compound, space group, system, theory, electron work function [eV], experimental value
Ti3Zn, "Pm-3m, #221", (111) facet, r²SCAN, 4.37, -
YHf4C5, "I4/m, #87", (310) facet, r²SCAN, 4.19, -
LaZn2Al2, "I4/mmm, #139", (110) facet, r²SCAN, 3.74, -
MoBe, Cmcm, (111) surface, r²SCAN, 4.81, -
B33 ZrNi, -, "(010) facet, ISPIN = 1", r²SCAN, 3.64, -
tetragonal NiZn, -, "(100) facet, ISPIN = 1", r²SCAN, 3.99, -
PdB, "P63/mmc, #194", (10-11) facet, r²SCAN, 5.26, -
Zr3Cd, "Pm-3m, #221", (110) facet, r²SCAN, 3.85, -
HfTc2Sb, Fm-3m, (311) surface, r2SCAN+rVV10, 4.03, -
ScOs2Sb, "Fm-3m, #225", (110) facet, r2SCAN+rVV10, 4.31, -
La3InB, "Pm-3m, #221", (110) facet, r²SCAN, 2.27, -
ZrCo, "Cmcm, #63", (010) facet, r²SCAN, 3.75, -
Pd3B, "Pnma, #62", (001) facet, r²SCAN, 4.89, -
CsCl-type ScIr, -, (211) facet, r²SCAN, 3.50, -
ZrMoP, "P-62m, #189", (10-10) facet, r²SCAN, 3.70, -
CrB-type ZrPt, -, (110) facet, r²SCAN, 4.34, -
MgPd2Si2, "I4/mmm, #139", (101) facet, r²SCAN, 4.20, -
La3Ga, "Pm-3m, #221", (100) facet, r²SCAN, 2.60, -
YCu2, "Imma, #74", (011) facet, r²SCAN, 3.01, -
Y3Zn, "Pm-3m, #221", (221) facet, r²SCAN, 3.03, -
YPb2, Cmcm, (021) surface, r²SCAN, 4.06, -
B2 YIn, "Pm-3m, #221", (210) facet, r²SCAN, 3.41, -
ScRu2Sb, "Fm-3m, #225", (111) facet, r2SCAN+rVV10, 3.11, -
HfVSi, "I4/mmm, #139", (001) facet, r²SCAN, 3.13, -
PaNiOs, "Imma, #74", "(110) facet, ISPIN = 1", r²SCAN, 3.58, -
MoReB, "Fmmm, #69", (131) facet, r²SCAN, 4.90, -
Th, Fm-3m, (111) surface, r²SCAN, 3.52, "Th (fcc (α-Th), Fm-3m): work function 3.4 eV"
Sc2NiRh, Fm-3m, "(110) surface, no spin", r²SCAN, 3.88, -
Ti2ReNi, "Fm-3m, #225", (111) facet, r²SCAN, 3.78, -
VSb, Cmcm, (111) surface, r²SCAN, 4.64, -
YRu, Pm-3m, (110) surface, r²SCAN, 3.76, -
L12 ZrIr3, "Pm-3m, #221", (111) facet, r²SCAN, 4.70, -